Relaxed structures from a DFT study of C on Si's site near the interface of SiO2 on 4H-SiC(1-100)

They can include metastable forms and reference structures, such as a clean host or a free molecule. Learned potentials proposed many of the starting structures, and made any amorphous part.

A periodic cell (C81H4O69Si111, charge +2), relaxed in HSE06:
265
Lattice="12.3112 0 0 0 10.0772 0 -0.1149 0.7693 25.09" pbc="T T T"
C 4.611 7.359 0.07
Si 7.66 5.143 0.23
C 7.741 7.046 0.218
C 1.464 7.186 0.215
H 2.998 10.074 0.169
Si 1.332 5.288 0.305
Si 10.714 5.138 0.364
C 10.721 7.029 0.365
C 2.934 4.619 1.048
Si 6.204 7.807 1.045
Si 2.994 2.725 1.107
Si 2.97 7.827 1.127
C 6.167 9.684 1.143
Si 12.268 2.645 1.175
Si 6.152 2.652 1.224
C 9.139 4.527 1.16
C 12.23 4.53 1.215
Si 9.213 7.749 1.218
Si 12.252 7.765 1.188
C 9.179 9.642 1.184
C 12.218 9.638 1.196
C 3.025 9.675 1.19
Si 9.199 2.68 1.255
O 6.35 4.446 1.26
Si 4.592 0.212 2.023
C 1.511 2.081 2.033
C 4.559 2.137 1.99
Si 1.469 0.198 2.057
Si 7.674 0.178 2.11
Si 10.713 0.176 2.112
C 7.656 2.072 2.11
C 10.738 2.068 2.094
C 6.156 7.09 2.807
Si 9.201 5.211 2.949
Si 3.069 5.259 2.854
C 3.065 7.142 2.864
C 12.285 7.1 2.938
Si 6.166 5.218 2.962
Si 12.274 5.202 2.965
C 9.216 7.102 2.956
C 4.603 4.598 3.735
Si 1.518 2.707 3.815
Si 4.573 2.704 3.808
C 1.545 4.599 3.785
C 7.668 4.586 3.828
C 10.734 4.584 3.834
Si 1.51 7.743 3.819
Si 7.681 7.73 3.821
Si 4.602 7.75 3.766
C 1.502 9.629 3.816
C 4.6 9.64 3.784
C 7.666 9.612 3.848
Si 7.669 2.693 3.873
Si 10.748 2.696 3.856
Si 10.755 7.731 3.853
C 10.736 9.616 3.858
Si 3.048 0.18 4.7
Si 6.125 0.181 4.717
Si 9.209 0.173 4.75
Si 12.283 0.181 4.732
C -0.018 2.08 4.706
C 3.049 2.078 4.685
C 6.111 2.077 4.687
C 9.21 2.07 4.731
C 4.602 7.123 5.541
Si 1.524 5.225 5.593
Si 4.594 5.231 5.569
Si 7.673 5.225 5.619
Si 10.745 5.223 5.614
C 1.521 7.117 5.586
C 7.67 7.113 5.583
C 10.751 7.111 5.609
C 6.119 4.589 6.448
Si -0.026 2.704 6.488
Si 3.047 2.7 6.471
Si 6.124 2.7 6.469
Si 9.217 2.701 6.511
C -0.024 4.594 6.477
C 3.063 4.592 6.464
C 9.214 4.59 6.489
Si -0.024 7.739 6.504
Si 3.062 7.74 6.476
Si 6.135 7.744 6.472
Si 9.214 7.741 6.499
C -0.026 9.627 6.492
C 3.051 9.628 6.465
C 6.131 9.629 6.472
C 9.215 9.627 6.504
C 1.504 2.077 7.348
C 4.589 2.074 7.318
C 7.664 2.077 7.347
C 10.76 2.085 7.392
Si 1.51 10.259 7.377
Si 4.59 10.257 7.356
Si 7.673 10.261 7.376
Si 10.757 10.263 7.402
Si 6.12 5.223 8.233
C 6.145 7.114 8.228
Si 3.059 5.221 8.274
Si 9.215 5.226 8.273
Si 12.272 5.224 8.277
C -0.032 7.116 8.276
C 3.066 7.115 8.251
C 9.214 7.118 8.261
Si 1.492 2.695 9.127
Si 4.594 2.702 9.079
Si 7.665 2.706 9.123
C 1.496 4.585 9.135
C 7.656 4.593 9.083
Si 1.518 7.74 9.15
Si 4.624 7.73 9.137
Si 7.677 7.747 9.148
C 1.505 9.627 9.146
C 4.598 9.613 9.11
C 7.683 9.631 9.136
Si 10.759 2.711 9.188
C 4.609 4.591 9.152
C 10.737 4.603 9.201
Si 10.736 7.746 9.184
C 10.762 9.634 9.17
C 3.056 2.043 9.902
C 6.11 2.068 9.946
C 9.2 2.078 10.008
Si 3.063 10.224 10.007
Si 6.13 10.263 9.988
Si 9.221 10.273 10.045
C -0.009 2.095 10.1
Si -0.018 10.268 10.087
Si 7.648 5.234 10.836
Si 1.484 5.233 10.915
C 1.521 7.123 10.92
C 4.668 7.111 10.914
C 7.682 7.132 10.923
Si 4.65 5.218 10.974
Si 10.723 5.255 11.017
C 10.713 7.149 10.983
Si 3.039 2.697 11.604
Si 6.068 2.674 11.704
C 3.036 4.585 11.728
C 6.141 9.678 11.747
Si 9.213 2.684 11.784
C 6.209 4.547 11.837
C 9.121 4.562 11.766
Si 3.114 7.694 11.764
Si -0.028 7.759 11.805
Si 6.178 7.805 11.822
C 3.078 9.566 11.781
C 9.226 9.696 11.829
Si -0.009 2.751 11.922
C -0.044 4.647 11.925
Si 9.175 7.82 11.867
C -0.015 9.623 11.879
C 1.618 2.049 12.644
C 4.517 2.09 12.577
C 7.606 2.122 12.619
Si 4.595 10.278 12.641
C 10.738 2.087 12.702
Si 1.575 10.22 12.685
Si 7.651 10.334 12.659
Si 10.766 10.294 12.793
O 8.697 4.945 13.116
O 3.287 6.921 13.211
O 12.234 7.098 13.301
Si 2.991 5.333 13.437
O 6.387 7.505 13.445
Si 7.159 4.447 13.503
O 8.969 7.568 13.492
Si 0.081 5.507 13.623
H 10.668 2.48 13.726
O 2.125 2.528 13.92
O 7.317 2.836 13.854
H 4.636 9.823 14.044
Si 3.765 2.779 14.114
O 1.568 5.249 14.179
O 1.744 9.713 14.212
O 7.609 9.728 14.17
O 4.004 4.402 14.306
Si 7.656 8.103 14.321
O 10.831 9.849 14.369
O 6.639 5.125 14.834
O 11.406 5.102 14.835
O 4.193 2.088 15.481
O 2.799 7.743 15.744
Si 1.774 9.007 15.662
O 7.655 7.837 15.915
Si 11.192 9.433 15.9
O 0.245 8.552 15.963
Si 11.362 4.695 16.402
Si 6.124 5.16 16.361
O 11.04 3.111 16.487
O 5.088 6.405 16.455
O 9.96 8.689 16.604
O 2.309 10.101 16.744
O 11.505 0.629 16.828
Si 4.001 7.523 16.82
Si 4.224 2.838 16.915
O 5.512 3.784 16.943
O 2.984 3.852 17.132
O 4.645 9.015 17.088
O 0.479 4.93 17.171
O 7.455 5.268 17.221
O 10.161 5.457 17.151
Si 8.506 8.37 17.224
Si 11.713 2.044 17.495
O 0.954 2.421 17.738
Si 3.621 10.151 17.701
O 4.222 1.564 17.92
Si 1.558 3.918 17.858
Si 8.798 5.553 18.013
O 7.784 9.662 17.954
O 3.276 7.104 18.218
O 8.655 7.162 18.333
O 11.066 2.167 18.969
O 8.83 4.417 19.197
O 3.224 9.606 19.182
O 1.832 4.313 19.41
Si 3.337 8.029 19.538
Si 8.007 10.235 19.48
O 9.572 9.831 19.648
O 7.872 1.811 19.801
O 4.79 7.762 20.198
Si 8.529 3.278 20.331
O 11.687 8.214 20.365
O 2.077 7.651 20.457
O 7.006 9.323 20.451
Si 11.27 2.205 20.568
Si 10.646 9.41 20.763
Si 1.199 4.372 20.882
O 0.385 5.772 21.035
Si 0.605 7.377 21.037
O 11.48 0.684 21.113
O 9.888 2.851 21.11
O 0.199 3.116 21.086
Si 6.092 8.115 21.065
O 6.856 6.71 21.386
O 7.724 4.179 21.486
O 9.643 8.929 21.944
O 2.44 4.262 22.009
Si 7.723 5.625 22.229
O 9.167 6.374 22.456
O 5.47 8.537 22.513
O 0.633 7.884 22.571
Si 9.345 7.869 23.08
O 2.888 9.088 23.1
Si 4.425 9.178 23.505
Si 2.543 4.501 23.595
Si 1.359 8.825 23.622
O 0.724 10.325 23.688
O 4.912 10.705 23.74
O 7.205 5.424 23.812
O 7.628 0.93 23.863
O 10.467 0.87 23.903
O 1.185 5.321 23.934
O 7.968 8.202 23.948
H 10.658 5.476 24.052
O 10.62 8.114 24.058
Si 11.949 1.05 24.574
Si 6.182 1.209 24.561
Si 9.056 1.21 24.613
O 2.807 3.194 24.551
O 12.186 2.663 24.785
O 6.019 2.832 24.796
O 9.064 2.827 24.843
C 3.6 5.698 24.767
C 4.173 6.834 24.871

A periodic cell (C81H4O69Si111, charge +1, net moment 1 μB), relaxed in HSE06:
265
Lattice="12.3112 0 0 0 10.0772 0 -0.1149 0.7693 25.09" pbc="T T T"
Si 7.514 5.166 0.143
C 7.735 7.07 0.192
C 1.505 7.185 0.244
C 4.6 7.534 0.151
H 3.017 10.031 0.194
Si 10.729 5.147 0.348
Si 1.536 5.307 0.314
C 4.464 4.658 0.402
C 10.731 7.036 0.367
C 5.854 4.575 1.027
C 9.085 4.55 1.113
Si 3.043 7.782 1.145
Si 6.176 7.806 1.057
C 6.164 9.691 1.15
Si 6.073 2.647 1.173
Si 3.01 2.668 1.178
Si 9.166 2.707 1.226
Si 12.279 2.651 1.163
C 0.019 4.54 1.158
C 3.19 4.628 1.172
Si 9.199 7.75 1.202
Si 12.272 7.755 1.186
C 12.223 9.636 1.202
C 3.021 9.652 1.224
C 9.178 9.653 1.183
Si 4.589 0.179 2.045
C 4.542 2.067 2.039
Si 1.471 0.184 2.067
Si 7.659 0.199 2.095
Si 10.708 0.186 2.1
C 1.498 2.082 2.06
C 7.621 2.103 2.078
C 10.727 2.088 2.068
C 6.138 7.119 2.842
Si 6.058 5.226 2.889
Si 9.155 5.215 2.906
Si 12.28 5.202 2.942
C 3.052 7.122 2.911
C 9.196 7.108 2.947
C 12.279 7.098 2.94
Si 3.078 5.238 2.971
Si 1.499 2.703 3.839
Si 4.562 2.696 3.832
Si 7.639 2.711 3.842
Si 10.729 2.705 3.834
C 1.517 4.592 3.818
C 4.58 4.589 3.841
C 7.614 4.597 3.78
C 10.715 4.592 3.795
Si 1.504 7.737 3.829
Si 4.597 7.744 3.791
Si 7.656 7.735 3.813
Si 10.738 7.731 3.837
C 1.49 9.626 3.831
C 4.587 9.628 3.814
C 7.656 9.625 3.842
C 10.725 9.622 3.852
Si 3.037 0.175 4.71
Si 6.117 0.18 4.718
Si 9.193 0.182 4.736
Si 12.267 0.18 4.73
C 3.031 2.073 4.707
C 6.105 2.074 4.697
C 9.188 2.081 4.712
C 12.267 2.08 4.71
Si 1.502 5.225 5.614
Si 4.58 5.225 5.611
Si 7.643 5.228 5.581
Si 10.726 5.225 5.586
C 1.505 7.116 5.604
C 4.59 7.118 5.572
C 7.657 7.119 5.583
C 10.738 7.115 5.602
Si 3.03 2.701 6.483
Si 6.116 2.701 6.469
Si 9.199 2.705 6.491
Si 12.263 2.705 6.486
C 3.04 4.592 6.497
C 6.114 4.589 6.467
C 9.193 4.595 6.465
C 12.26 4.594 6.48
Si 3.05 7.739 6.487
Si 6.126 7.744 6.476
Si 9.199 7.742 6.488
Si 12.271 7.739 6.502
C 3.037 9.626 6.48
C 6.123 9.63 6.48
C 9.203 9.631 6.498
C 12.27 9.627 6.495
C 4.578 2.075 7.324
C 7.656 2.078 7.349
C 1.483 2.076 7.354
C 10.739 2.087 7.39
Si 1.495 10.259 7.378
Si 4.58 10.257 7.357
Si 7.664 10.262 7.373
Si 10.741 10.265 7.397
Si 6.116 5.223 8.237
C 6.137 7.115 8.238
Si 3.043 5.221 8.287
Si 9.2 5.228 8.255
Si 12.253 5.225 8.275
C 3.054 7.114 8.266
C 9.203 7.12 8.258
C 12.266 7.116 8.28
Si 1.476 2.695 9.127
Si 4.585 2.703 9.079
Si 7.657 2.707 9.12
C 1.477 4.586 9.143
C 7.651 4.594 9.087
Si 4.616 7.73 9.14
Si 7.669 7.748 9.148
C 4.589 9.614 9.115
C 7.675 9.632 9.138
Si 10.744 2.712 9.183
C 4.6 4.592 9.16
C 10.72 4.604 9.198
Si 1.504 7.741 9.152
Si 10.723 7.747 9.18
C 1.492 9.627 9.15
C 10.749 9.636 9.17
C 3.043 2.045 9.903
C 6.102 2.069 9.948
C 9.189 2.079 10.012
Si 3.053 10.225 10.004
Si 6.122 10.264 9.988
Si 9.211 10.274 10.044
C -0.024 2.095 10.102
Si -0.031 10.268 10.084
Si 7.643 5.234 10.835
Si 1.472 5.233 10.915
C 1.511 7.124 10.925
C 4.662 7.112 10.92
C 7.676 7.134 10.926
Si 4.643 5.219 10.974
Si 10.711 5.256 11.012
C 10.704 7.149 10.983
Si 3.029 2.698 11.602
Si 6.062 2.676 11.702
C 3.028 4.586 11.729
C 6.134 9.679 11.749
Si 9.204 2.685 11.784
C 6.202 4.549 11.84
C 9.114 4.563 11.77
Si 3.106 7.696 11.764
Si -0.038 7.759 11.805
Si 6.172 7.806 11.824
C 3.071 9.568 11.78
C 9.219 9.697 11.831
Si -0.019 2.751 11.921
C -0.054 4.647 11.923
Si 9.169 7.821 11.866
C -0.024 9.624 11.879
C 1.61 2.049 12.646
C 4.509 2.092 12.576
C 7.598 2.123 12.622
Si 4.587 10.28 12.638
C 10.729 2.088 12.705
Si 1.568 10.22 12.681
Si 7.644 10.335 12.66
Si 10.76 10.294 12.791
O 8.692 4.944 13.121
O 3.281 6.924 13.213
O 12.222 7.096 13.302
Si 2.987 5.335 13.433
O 6.385 7.509 13.45
Si 7.152 4.448 13.503
O 8.968 7.569 13.494
Si 0.078 5.505 13.616
H 10.66 2.48 13.729
O 2.119 2.527 13.924
O 7.309 2.837 13.858
H 4.626 9.827 14.042
Si 3.758 2.781 14.112
O 1.564 5.252 14.175
O 1.743 9.706 14.206
O 7.606 9.73 14.173
O 3.998 4.404 14.305
Si 7.657 8.105 14.323
O 10.835 9.846 14.367
O 6.634 5.129 14.835
O 11.417 5.086 14.833
O 4.195 2.094 15.478
O 2.813 7.74 15.743
Si 1.784 9.001 15.655
O 7.666 7.837 15.917
Si 11.207 9.428 15.894
O 0.256 8.54 15.957
Si 11.386 4.69 16.401
Si 6.137 5.16 16.368
O 11.062 3.108 16.496
O 5.099 6.403 16.476
O 9.975 8.687 16.6
O 2.317 10.103 16.728
O 11.534 0.626 16.814
Si 4.006 7.521 16.832
Si 4.236 2.84 16.913
O 5.53 3.777 16.943
O 3.007 3.867 17.133
O 10.183 5.47 17.123
O 4.648 9.016 17.095
O 0.499 4.927 17.18
O 7.476 5.26 17.215
Si 8.523 8.363 17.226
Si 11.749 2.036 17.491
O 0.991 2.417 17.718
Si 3.618 10.152 17.701
O 4.224 1.564 17.916
Si 1.583 3.917 17.866
Si 8.828 5.543 17.998
O 7.808 9.652 17.959
O 3.267 7.11 18.221
O 8.68 7.149 18.325
O 11.121 2.151 18.969
O 8.901 4.384 19.149
O 3.197 9.612 19.174
O 1.864 4.292 19.42
Si 3.34 8.039 19.545
Si 8.044 10.219 19.49
O 9.611 9.796 19.636
O 7.931 1.8 19.785
O 4.812 7.799 20.157
Si 8.59 3.267 20.307
O 11.705 8.158 20.393
O 2.094 7.642 20.471
O 7.024 9.34 20.459
Si 11.325 2.178 20.569
Si 10.681 9.382 20.765
Si 1.274 4.324 20.915
O 11.534 0.652 21.09
O 9.945 2.838 21.096
O 0.259 3.077 21.097
O 0.476 5.728 21.104
Si 0.639 7.346 21.084
Si 6.108 8.112 21.057
O 6.912 6.71 21.258
O 7.787 4.194 21.421
O 2.54 4.145 22.011
O 9.669 8.972 21.954
Si 7.774 5.654 22.145
O 9.21 6.421 22.382
O 5.484 8.431 22.517
O 0.645 7.878 22.601
Si 9.355 7.892 23.074
O 2.921 9.046 23.079
Si 2.762 4.423 23.58
Si 1.415 8.81 23.641
Si 4.463 9.088 23.552
O 7.238 5.463 23.684
O 0.751 10.304 23.706
O 4.956 10.647 23.658
O 7.641 0.918 23.863
O 10.484 0.877 23.91
O 1.578 5.46 23.908
O 7.981 8.24 23.922
H 10.677 5.487 24.033
O 10.629 8.115 24.056
O 4.227 5.211 24.196
Si 6.17 1.161 24.538
Si 11.97 1.039 24.579
Si 9.061 1.213 24.611
O 2.801 3.169 24.621
O -0.094 2.656 24.779
O 5.957 2.766 24.761
O 9.064 2.832 24.822

A periodic cell (C81H4O69Si111, charge +1, net moment 1 μB), relaxed in HSE06:
265
Lattice="12.3112 0 0 0 10.0772 0 -0.1149 0.7693 25.09" pbc="T T T"
C 4.59 7.37 0.056
Si 7.651 5.145 0.234
C 7.728 7.046 0.225
C 1.474 7.184 0.22
H 2.997 10.072 0.18
Si 1.36 5.28 0.302
Si 10.717 5.137 0.368
C 10.719 7.028 0.368
C 2.953 4.615 1.05
Si 6.154 7.798 1.02
Si 2.978 2.736 1.107
Si 3.026 7.801 1.107
C 6.159 9.685 1.142
Si 12.268 2.646 1.178
Si 6.14 2.654 1.229
C 9.135 4.527 1.165
C 12.231 4.53 1.216
Si 9.203 7.746 1.214
Si 12.265 7.757 1.181
C 9.174 9.64 1.189
C 12.214 9.631 1.202
C 3.019 9.665 1.2
Si 9.194 2.68 1.26
O 6.349 4.447 1.27
Si 4.583 0.211 2.017
C 1.502 2.071 2.043
C 4.551 2.135 1.996
Si 1.471 0.191 2.054
Si 7.661 0.174 2.105
Si 10.711 0.172 2.111
C 7.65 2.071 2.114
C 10.733 2.066 2.098
Si 3.068 5.252 2.832
C 6.153 7.088 2.807
Si 9.198 5.209 2.948
C 3.06 7.135 2.873
C 12.283 7.096 2.939
Si 6.159 5.219 2.956
Si 12.276 5.198 2.961
C 9.213 7.099 2.958
C 4.601 4.594 3.74
Si 1.513 2.705 3.811
Si 4.568 2.702 3.803
C 1.542 4.596 3.791
C 7.664 4.584 3.831
C 10.731 4.582 3.837
Si 1.515 7.735 3.812
Si 4.596 7.742 3.76
Si 7.672 7.725 3.812
Si 10.755 7.727 3.847
C 1.498 9.623 3.82
C 4.597 9.636 3.787
C 7.661 9.609 3.849
Si 7.664 2.691 3.872
Si 10.745 2.694 3.855
C 10.733 9.613 3.861
Si 3.045 0.175 4.694
Si 6.119 0.177 4.712
Si 9.204 0.17 4.745
Si 12.282 0.177 4.728
C 3.045 2.075 4.688
C 6.108 2.074 4.691
C 9.206 2.068 4.734
C 12.288 2.077 4.712
C 4.601 7.12 5.545
Si 1.521 5.222 5.587
Si 4.591 5.227 5.562
Si 7.67 5.223 5.615
Si 10.743 5.22 5.61
C 1.517 7.114 5.59
C 7.667 7.111 5.584
C 10.749 7.109 5.61
Si -0.03 2.702 6.485
Si 3.044 2.698 6.466
Si 6.121 2.697 6.465
Si 9.213 2.698 6.508
C -0.027 4.591 6.481
C 3.061 4.59 6.467
C 6.116 4.587 6.451
C 9.211 4.588 6.491
Si -0.025 7.736 6.5
Si 3.059 7.737 6.472
Si 6.132 7.741 6.468
Si 9.211 7.738 6.494
C -0.029 9.624 6.494
C 3.048 9.625 6.467
C 6.129 9.627 6.474
C 9.212 9.625 6.505
C 4.586 2.072 7.32
C 7.661 2.075 7.349
C 1.501 2.075 7.35
C 10.756 2.083 7.395
Si 1.508 10.257 7.373
Si 4.587 10.254 7.352
Si 7.67 10.258 7.372
Si 10.754 10.26 7.399
Si 6.119 5.221 8.229
C 6.143 7.112 8.23
Si 3.057 5.219 8.269
Si 9.213 5.224 8.27
Si 12.27 5.222 8.274
C -0.034 7.114 8.278
C 3.064 7.113 8.253
C 9.212 7.116 8.262
Si 1.49 2.693 9.124
Si 4.592 2.7 9.076
Si 7.663 2.704 9.12
C 1.494 4.583 9.137
C 7.654 4.592 9.085
Si 1.516 7.738 9.147
Si 4.622 7.728 9.134
Si 7.675 7.745 9.146
C 1.503 9.625 9.147
C 4.596 9.611 9.111
C 7.681 9.63 9.137
Si 10.757 2.709 9.186
C 4.607 4.59 9.153
C 10.735 4.601 9.203
Si 10.734 7.744 9.181
C 10.76 9.633 9.171
C 3.054 2.042 9.903
C 6.108 2.067 9.947
C 9.197 2.077 10.009
Si 3.062 10.223 10.004
Si 6.128 10.261 9.986
Si 9.22 10.271 10.042
C -0.011 2.094 10.101
Si -0.02 10.266 10.085
Si 7.647 5.232 10.834
Si 1.483 5.232 10.913
C 1.519 7.122 10.921
C 4.668 7.111 10.915
C 7.681 7.131 10.924
Si 4.648 5.217 10.97
Si 10.721 5.254 11.015
C 10.712 7.147 10.984
Si 3.037 2.696 11.603
Si 6.067 2.674 11.702
C 3.035 4.584 11.729
C 6.139 9.677 11.747
Si 9.211 2.683 11.782
C 6.207 4.547 11.838
C 9.12 4.562 11.767
Si 3.113 7.694 11.762
Si -0.03 7.757 11.805
Si 6.177 7.804 11.821
C 3.077 9.566 11.781
C 9.226 9.695 11.829
Si -0.01 2.75 11.92
C -0.045 4.646 11.926
Si 9.175 7.819 11.865
C -0.016 9.622 11.88
C 1.617 2.049 12.644
C 4.516 2.09 12.579
C 7.605 2.122 12.619
Si 4.594 10.278 12.639
C 10.736 2.087 12.702
Si 1.575 10.22 12.684
Si 7.65 10.333 12.657
Si 10.766 10.293 12.793
O 8.696 4.943 13.118
O 3.286 6.922 13.211
O 12.231 7.096 13.302
Si 2.991 5.334 13.435
O 6.388 7.507 13.446
Si 7.157 4.446 13.502
O 8.97 7.568 13.493
Si 0.081 5.505 13.624
H 10.666 2.48 13.725
O 2.123 2.528 13.922
O 7.316 2.835 13.855
H 4.635 9.824 14.043
Si 3.761 2.78 14.115
O 1.569 5.25 14.179
O 1.747 9.715 14.211
O 7.609 9.73 14.169
O 4.003 4.404 14.306
Si 7.658 8.104 14.321
O 10.836 9.853 14.371
O 6.638 5.124 14.833
O 11.413 5.098 14.842
O 4.189 2.096 15.485
O 2.806 7.747 15.745
Si 1.782 9.012 15.663
O 7.661 7.841 15.915
Si 11.199 9.437 15.902
O 0.253 8.556 15.964
Si 11.37 4.694 16.41
Si 6.127 5.165 16.362
O 11.046 3.111 16.496
O 5.094 6.411 16.453
O 9.969 8.686 16.599
O 2.317 10.107 16.741
O 11.51 0.632 16.832
Si 4.007 7.528 16.826
Si 4.223 2.844 16.92
O 5.512 3.789 16.942
O 2.985 3.857 17.147
O 10.164 5.46 17.148
O 4.652 9.022 17.084
O 0.484 4.929 17.184
O 7.461 5.27 17.216
Si 8.514 8.374 17.224
Si 11.719 2.045 17.508
O 0.961 2.421 17.745
Si 3.627 10.153 17.705
O 4.228 1.566 17.92
Si 1.561 3.92 17.884
O 7.802 9.673 17.945
Si 8.803 5.554 18.014
O 3.283 7.111 18.219
O 8.661 7.163 18.329
O 11.073 2.169 18.979
O 8.837 4.416 19.19
O 3.227 9.608 19.18
O 1.833 4.31 19.431
Si 3.341 8.031 19.548
Si 8.018 10.236 19.482
O 9.583 9.829 19.647
O 7.883 1.815 19.796
O 4.797 7.766 20.194
Si 8.532 3.284 20.336
O 2.072 7.653 20.446
O 11.688 8.214 20.378
O 7.015 9.321 20.429
Si 11.276 2.21 20.582
Si 10.648 9.41 20.776
Si 1.215 4.375 20.919
O 0.389 5.773 21.04
O 11.479 0.688 21.12
O 9.891 2.86 21.113
O 0.203 3.119 21.095
Si 0.61 7.377 21.055
Si 6.087 8.134 21.08
O 6.847 6.722 21.397
O 7.722 4.192 21.474
O 9.636 8.936 21.948
O 2.448 4.268 22.029
Si 7.719 5.635 22.233
O 9.168 6.382 22.436
O 5.484 8.617 22.494
O 0.648 7.893 22.577
Si 9.34 7.87 23.084
O 2.898 9.125 23.093
Si 4.439 9.189 23.547
Si 2.584 4.523 23.63
Si 1.388 8.829 23.633
O 0.716 10.318 23.692
O 4.907 10.748 23.725
O 7.231 5.413 23.814
O 7.626 0.935 23.868
O 10.461 0.865 23.908
O 1.173 5.293 23.944
O 7.964 8.194 23.948
H 10.645 5.473 24.055
O 10.616 8.108 24.057
Si 11.946 1.043 24.58
Si 6.171 1.219 24.559
Si 9.051 1.209 24.619
O 2.782 3.171 24.565
C 4.253 6.824 24.588
O 12.169 2.656 24.793
O 6.03 2.844 24.8
O 9.065 2.826 24.849
C 3.602 5.705 24.778
